Calculated properties

| formula | space group | experiment | theory | anisotropic Migdal–Eliashberg critical temperature Tc calculated with r²SCAN [K] |
|---|---|---|---|---|
| InSnTe₂ | R-3m | - | anisotropic Eliashberg theory in r2SCAN | 5.0 |
| beta-Ta | P4₂/mnm | Ta (A2, Im-3m): superconducting temperature 4.39 K | anisotropic Eliashberg theory in r2SCAN | 3.2 |
| Ti₄CN₃ | R-3m | - | anisotropic Eliashberg theory in r2SCAN | 6.4 |
| LaMoGe₃ | P6₃/mmc | - | anisotropic Eliashberg theory in r2SCAN | 5.5 |